Q: What does PET-OMat-S (machine-learned potential) give for Ge3N8Si3 (space group P-6) (-0.5% uniaxial strain along [0001])?
A: The energy relative to the unstrained cell is 0.375 meV/atom and the uniaxial stress, positive in tension is -2.076 GPa.

Task: estimate the DFT (PBE) result for ScTaS2 (space group P-3m1) (+4.5% biaxial strain in the (11-20) plane).
Answer: energy relative to the unstrained cell 48.49 meV/atom and mean in-plane stress, positive in tension 10.74 GPa